Simulation summary

In the lab, NbSi2 (P6222) shows a work function of 4.18 eV (298 K). Within r²SCAN, C11b niobium disilicide (001) in I4/mmm is found to have a vacuum work function of 4.20 eV.

TaW6 (10-14) in R-3m was studied in r²SCAN+D4, where its vacuum work function equals 4.36 eV.

Within r²SCAN+U, with HSE06's ε∞, Bi2FeGaO6 in Pc is found to have a piezoelectric voltage coefficient g33 along the direction of its maximum of 135.5 mV m/N, a maximum thickness-extensional electromechanical coupling k_t² of 39.9 %, a highest piezoelectric coupling k² for thickness-shear vibration of 66.3 % and a highest thin-film figure of merit for energy harvesting (e31,f²/ε) of 69.3 GPa.

Within GGA-PBEsol, Sc2Ga5O10 in R-3m is found to have a theoretical Eg of 0.00 eV.

K5(O2)Br3 in C2/m was studied in r²SCAN+rVV10, where its rigidity modulus equals 7 GPa and its Young's modulus E equals 19 GPa.

Within r²SCAN, K2ZnSiTe4 in I-42m is found to have a ΔEf of -0.74 eV atom⁻¹.

orthorhombic Naples yellow in Ima2 was studied in r²SCAN, where its bulk elastic modulus equals 127 GPa.

silver ferrite in R-3m (temperature: 300) was studied in Boltzmann equation in PET-OMat, on a structure that the potential relaxed and DFT didn't, where its mean phonon thermal conductivity κph at 300 K from the Peierls-Boltzmann equation with a learned interatomic potential equals 20.04 W m-1 K-1, its lattice thermal conductivity along the most conductive direction at 300 K from the Boltzmann transport equation with a machine-learned potential equals 25.99 W m-1 K-1, its κL along the lowest-κ direction at 300 K (MLIP, BTE) equals 17.06 W m-1 K-1, its κL anisotropy (max/min) at 300 K from the phonon BTE with an ML potential equals 1.52, its isotropic average of κl at 300 K in the absence of isotopic disorder (MLFF-based Boltzmann transport calculation) equals 20.24 W m-1 K-1 and its mode-averaged relative phonon linewidth ⟨Γ/ω⟩ (MLFF + BTE, 300 K) equals 1.62 %.

CaDyNi3P3O in P4/nmm was studied in r²SCAN, where its rigidity modulus equals 62 GPa and its Young's modulus E equals 157 GPa.

Within HSE, CsCuZrSe3 in Cmcm is found to have a theoretical Eg of 1.02 eV.

Experiment gives AlN (F-43m) a band gap of 5.34 eV (zinc blende, indirect). zinc-blende aluminum nitride was studied in HSE, where its theoretical Eg equals 4.55 eV.

Within r²SCAN+U, MnCrNbO6 in P4_2nm is found to have a ΔEf of -2.44 eV atom⁻¹.

Within r²SCAN, TiTa4B10 in P6/mmm is found to have a ρ of 10.83 g/cc, a ΔE vs. competing phases of 44 meV/atom, an energy of cohesion of 7.34 eV atom⁻¹ and a DOS at the Fermi level of 0.27 per eV per atom.

Within r²SCAN+D4, hafnium disulphide in P6_3/mmc is found to have a net magnetic moment μ of 0.00 μB per atom.

Cr9C7N2 in P-6m2 was studied in r²SCAN, from the Fermi surface, where its directionally averaged Drude plasma energy equals 3.27 eV.

Au2InGaTe4 in I222 was studied in r²SCAN, where its bulk elastic modulus equals 16 GPa.

Ba2Al in C2/m was studied in vdW-DF3-opt2, where its ΔEf equals -0.10 eV atom⁻¹.

Within r²SCAN, CaPt3O6 in Cmmm (temperature: 300) is found to have a maximum directional lattice thermal conductivity at 300 K from the Boltzmann transport equation with r2SCAN of 50.28 W m-1 K-1, a mean κ_lat at 300 K with no phonon–isotope scattering (r2SCAN phonon BTE) of 43.22 W m-1 K-1, a Γ_4ph/Γ_total of heat-carrying phonons at 300 K (r2SCAN, BTE) of 5.0 %, a phonon mean free path at 50% cumulative lattice thermal conductivity at 300 K (BTE, r2SCAN) of 165.7 nm, a r2SCAN phonon thermal conductivity in the a direction at 300 K from Boltzmann transport theory of 42.21 W m-1 K-1 and a b-axis κl at T = 300 K obtained by solving the BTE with the r²SCAN functional of 35.40 W m-1 K-1.

Within HSE, Mg2CdTe3 in P42/mmc is found to have a net magnetic moment μ of 0.00 μB per atom.

CsCu3S3 in Pm-3n was studied in r²SCAN, where its ΔEf equals -0.61 eV atom⁻¹.

As measured, CaUO4 (R-3m) has a density of 7.45 g/cm³. Within r²SCAN+U, calcium uranate in R-3m is found to have a ρ of 7.43 g/cc.

Sr8BiSb3Se2 in C2 was studied in r²SCAN+rVV10, where its ΔEf equals -1.54 eV atom⁻¹.

AlSBr in P2_13 was studied in r²SCAN, where its theoretical smallest direct gap equals 3.91 eV.

Within an independent-particle absorption spectrum (r²SCAN, shifted to HSE06's gap), Ga2As2HBr in P3m1 is found to have a theoretical energy of the absorption threshold above the fundamental gap of 0.07 eV, a refractive-index anisotropy at 589 nm of 0.532 and a refractive index at 589 nm of 2.99.

Within r²SCAN+rVV10, CaMg2Sn2 in P-3m1 is found to have a current spin polarization P (majority minus minority) of 0.00 %, an rms Fermi velocity of 6.96 10⁵ m/s, a lowest plasma frequency ωp along any direction of 3.69 eV, a ρλ product of 16.9 10⁻¹⁶ Ω m², a best-axis ρλ product of 10.4 10⁻¹⁶ Ω m² and a (ρλ)_max (worst axis) of 24.5 10⁻¹⁶ Ω m².

Within HSE, BaMg4SnBi2 in R-3m is found to have a V/N of 31.0 Å3/atom.

Ga2AlO4 in C2/m was studied in r²SCAN, where its ΔEf equals -2.40 eV atom⁻¹.

Within r²SCAN, CuAgP4 in P2_1 (temperature: 600, carriers: holes, doping: 19) is found to have an AMSET hole mobility along the second-best axis at 600 K of 144 cm² V⁻¹ s⁻¹, a ratio of POP to total scattering rate for holes in the pristine crystal at T = 600 K of 62 %, a Fröhlich scattering rate for holes in the pristine material at 600 K of 13.1 per ps, an AMSET carrier mobility at a p-type doping level of 10¹⁹ cm⁻³ and T = 600 K of 79 cm² V⁻¹ s⁻¹, a p-type conductivity at p = 10¹⁹ cm⁻³ and 600 K (AMSET) of 127 S/cm and a p-type PF_max (AMSET, best axis, 600 K) of 106.6 μW/(cm K²).

Nb4CN2 in Cmmm was studied in r²SCAN, where its net magnetic moment μ equals 0.00 μB per atom.

In3AlF6 in R-3 was studied in r²SCAN, where its V/N equals 16.9 Å3/atom.

trifluorosulfonium tetrafluoroborate (210) in I-42m was studied in r²SCAN+rVV10, where its specific surface energy equals 0.05 J m-2.

Within r²SCAN, KNa3Li4(O2)4 (10-12) in P-3m1 is found to have a specific surface energy of 0.56 J m-2.